Computed values

Task: estimate the r2SCAN (VASP, relaxed, spin orbit: False) result for the Sb_Ge defect with 4 Ti, 1 Ge and 1 Si neighbours in amorphous Ti0.50(Si,Ge)0.50 at its contact with the Si0.5Ge0.5 substrate (site 9, wide sample 6).
Answer: ΔE_seg (bulk reference) -1.50 eV, change in electron barrier height (ΔΦ_B,n) 0.0124 eV and volume increase due to the dopant 5.82 Å³

Q: What does PET-MAD (a learned potential, unrelaxed) give for S_Ge at the a-Ti0.50(Si,Ge)0.50/Si0.5Ge0.5 contact (plane 3, site 6, 1 Ge + 3 Si neighbours, wide sample 1)?
A: The ΔE_seg (bulk reference) is -0.584 eV.

Q: What does r2SCAN (VASP, relaxed) give for sample 3 of the junction between Si0.5Ge0.5 and amorphous Ti0.62(Si,Ge)0.38 with B-for-Ge substitution in plane 1 (site 2, first coordination shell: 3 Ti, 1 Si)?
A: The ΔE_seg (bulk reference) is 0.0934 eV, the change in electron barrier height (ΔΦ_B,n) is -0.0177 eV and the volume increase due to the dopant is -7.99 Å³.

Task: estimate the HSE06 + spin-orbit coupling result for the Sb-doped a-Pt0.50Si0.50/Si contact (sample 1, dopant on Si site 2 in plane 4, with 4 Si neighbors).
Answer: ΔE_seg (bulk reference) -0.739 eV and change in electron barrier height (ΔΦ_B,n) -1.21 eV

Task: estimate the PET-MAD (a learned potential, unrelaxed) result for a substitutional phosphorus impurity at the a-Ti0.62(Si,Ge)0.38-on-Si0.5Ge0.5 contact (sample 1, atomic plane 3, Si site 2, first shell of 2 Ge and 2 Si).
Answer: ΔE_seg (bulk reference) -0.22 eV

Task: estimate the PET-MAD (a learned potential, unrelaxed) result for P for Si in plane 1 (site 1, with 1 Co and 3 Si as neighbours) at a contact of amorphous Co0.50Si0.50 on Si, sample 2.
Answer: ΔE_seg (bulk reference) -0.414 eV

Task: estimate the PET-MAD (a learned potential, unrelaxed) result for As in a void on the film side of the a-Ti0.33Si0.67/Si interface (sample 3, site 1, neighbors: 3 Si).
Answer: ΔE_seg (bulk reference) 0.82 eV

Task: estimate the r2SCAN (VASP, relaxed) result for the S_Si defect coordinated to 2 Ti and 4 Si at site 1 in plane 1 of Si/a-Ti0.50Si0.50 junction sample 1.
Answer: ΔE_seg (bulk reference) -1.98 eV, change in electron barrier height (ΔΦ_B,n) -0.0675 eV and volume increase due to the dopant 8.98 Å³

Task: estimate the r2SCAN (VASP, relaxed) result for Ga_Ge at the a-Ti0.50(Si,Ge)0.50/Si0.5Ge0.5 contact (plane 2, site 5, 3 Ge + 1 Si neighbours, wide sample 9).
Answer: ΔE_seg (bulk reference) -0.423 eV, change in electron barrier height (ΔΦ_B,n) 0.107 eV and volume increase due to the dopant -1.35 Å³

Q: What does HSE06 + spin-orbit coupling give for the As-doped a-Ni0.50Si0.50/Si contact (sample 3, dopant on Si site 1 in plane 2, with 4 Si neighbors)?
A: The ΔE_seg (bulk reference) is -1.06 eV and the change in electron barrier height (ΔΦ_B,n) is -0.668 eV.

Q: What does HSE06 + spin-orbit coupling give for Ga for Si in plane 3 (site 1, with 4 Si as neighbours) at a contact of amorphous Ti0.50Si0.50 on Si, sample 7?
A: The ΔE_seg (bulk reference) is -1.07 eV and the change in electron barrier height (ΔΦ_B,n) is 0.481 eV.

Q: What does HSE06 + spin-orbit coupling give for a substitutional arsenic impurity at the a-Ti0.50(Si,Ge)0.50-on-Si0.5Ge0.5 contact (sample 9, atomic plane 4, Si site 2, first shell of 1 Ge and 3 Si)?
A: The ΔE_seg (bulk reference) is -0.298 eV and the change in electron barrier height (ΔΦ_B,n) is -0.681 eV.